| Compound | Symmetry | Functional | Remark | ρ_calc [g/cm^3] | experiment |
|---|---|---|---|---|---|
| orthorhombic Tb2CuGe6 | Amm2 | r²SCAN | - | 7.76 | - |
| FeRhPdZn | F-43m | r²SCAN | - | 10.1 | - |
| hexagonal Y2Ag2GeSi | P-6m2 | r²SCAN | - | 6.51 | - |
| orthorhombic MnBPO | Pmc21 | r²SCAN | - | 3.75 | - |
| BaRhF5 | C2/c | r²SCAN | - | 4.39 | - |
| monoclinic BaSr6Ca2 | C2/m | r²SCAN | - | 2.51 | - |
| tetragonal Zn5Ga2 | I4/mmm | r²SCAN | - | 7.27 | - |
| orthorhombic Ca2Au3Sb | Fmmm | r²SCAN | - | 9.08 | - |
| cubic ZrH2 | - | r²SCAN | elastically unstable | 5.61 | ZrH2 (I4/mmm): density 5.61 g/cm³ (298 K) |
| monoclinic SrZnGe2O6 | C2/c | r²SCAN | - | 4.53 | - |
| hexagonal Zr4ZnSnC2 | P-6m2 | r²SCAN | - | 6.76 | - |
| hexagonal In11Sn | P6/mmm | r²SCAN | - | 7.18 | - |